Nb₇HfN₈ in Cmmm, No. 65
functional: WC
atomic volume: 10.8 Å³ per atom